Simulation summary

magnesium- and niobium-codoped wurtzite GaN, with 25% and 12.5% of cation sites occupied, respectively (stress-free, one quasi-random Ga30Mg12Nb6N48 cell) was studied in DFT (LDA) (remark: not checked against measurements), where its kt² equals 6.1 %.